First-principles data

r²SCAN with HSE06 band edges predicts that lithium substituting for strontium (Li_Sr) in Sr2CuGaO3S in P4/nmm, #129 (growth environment most conducive to this defect, lattice site 2c (0.25, 0.25, 0.18)) has a formation energy with Fermi level in mid gap of 0.74 eV.